Simulation summary

## reaction CH2CCHCCH* + O* → CHCCHCCH* + OH* on the Mo(321) surface
RPBE//rev-vdW-DF2 results
activation barrier from the separately adsorbed reactants: 1.13 eV

## the reaction cyclo[C(CH2CH3)(O)CHCHCHCH]* + O* → cyclo[C(CH2CH3)(O)CHCCHCH]* + OH* on Ir(211)
rev-vdW-DF2 results
remark: this method missed its lab check
activation barrier from the separately adsorbed reactants: 2.06 eV

## surface reaction RhCl2* + H* ⟶ RhCl* + HCl* on the Al/Rh-terminated RhAl(110) slab
rev-vdW-DF2 results
remark: this method missed its lab check; only an estimate, as no saddle converged; the top lies below the separated reactants or products
activation barrier from the separately adsorbed reactants: 1.72 eV

## reaction RuH2* + H* → RuH* + H2* on the Ru(0001) surface
RPBE//rev-vdW-DF2 results
activation barrier from the separately adsorbed reactants: 0.96 eV

## step in which adsorbed Al(C2H5)2 and adsorbed TaF5 react to give adsorbed Al(C2H5)2F and adsorbed TaF4 on Al-terminated Al3Ta(110)
RPBE//rev-vdW-DF2 results
activation barrier from the separately adsorbed reactants: 0.16 eV

## elementary step *RhF5 + *AlH3F → *RhHF5 + *AlH2F on the Rh(111) surface
r²SCAN+rVV10//rev-vdW-DF2 results
remark: the same calculation in rev-vdW-DF2 missed its lab check; a much lower path may exist; only an estimate, as no saddle converged; the slab's lower magnetic state isn't used; further bonds break past the saddle
activation barrier from the separately adsorbed reactants: 2.43 eV

## reaction MoO2Cl2* + Si* → MoO2Cl* + SiCl* on Mo/Si-terminated tetragonal MoSi2(110)
r²SCAN+rVV10//rev-vdW-DF2 results
remark: the same calculation in rev-vdW-DF2 missed its lab check
activation barrier from the separately adsorbed reactants: 1.09 eV

## reaction Ta(N(CH3)2)3(NH2)* + H* → Ta(N(CH3)2)2(NH2)* + HN(CH3)2* on N-terminated ε-TaN(10-11)
RPBE//rev-vdW-DF2 results
activation barrier from the separately adsorbed reactants: 1.99 eV